DFT results

At the r²SCAN+U level, Ag2As3BiNi2O12 in I4_1/acd, tetragonal shows a bulk modulus of 124 GPa.
According to r²SCAN+U, columbite-type manganese(II) metavanadate has a total magnetic moment per atom of 0.56 μ_B/atom.